Crystal	Symmetry	Theory	Net moment [μB/atom]
CaCoN	P42/mmc	r²SCAN	0.00
triclinic Bi2CuCoO6	P1, triclinic	HSE06+D3	0.00
monoclinic Ni3GeS5	P21, monoclinic	r2SCAN+rVV10	0.00
monoclinic NaAg2Fe5S9	P21, monoclinic	r²SCAN	0.00
orthorhombic Nb5O7	Pmm2, orthorhombic	r²SCAN	0.00
half-Heusler MgNiBi	F-43m	r²SCAN	0.00
orthorhombic LaAuRuO4	Pmc21, orthorhombic	r2SCAN+U	0.00
triclinic Ni2WAl	P-1, triclinic	r²SCAN	0.00